First-principles data

According to MS2, Al5Ga in Cmmm has a mean density of states in a window of roughly ±0.2 eV centred on E<sub>F</sub> of 0.406 states/eV per atom.

At the GGA-PBEsol level, ZnZr<sub>3</sub> in Pm-3n, #223 shows a mean density of states in a window of roughly ±0.2 eV centred on E<sub>F</sub> of 0.875 states/eV per atom, a VRH shear modulus G of 57.40 GPa, an E<sub>Hill</sub> of 145.8 GPa, an elastic stiffness constant C<sub>11</sub> of 206.3 GPa, an elastic stiffness constant C<sub>12</sub> of 55.29 GPa and an elastic stiffness constant C<sub>44</sub> of 47.73 GPa.

At the r²SCAN+rVV10 level, Pt<sub>5</sub>Mn in Cmmm, #65 (ε<sub>biax</sub> = +2% in the (010) plane, all other strains zero) shows a mean density of states in a window of roughly ±0.2 eV centred on E<sub>F</sub> of 0.811 states/eV per atom, a near-E<sub>F</sub> spin polarization of 20.56 % and a maximum local spin moment of 4.225 μ_B.

According to HSE06, CoB in I4<sub>1</sub>/amd, #141 has a mean density of states in a window of roughly ±0.2 eV centred on E<sub>F</sub> of 0.277 states/eV per atom.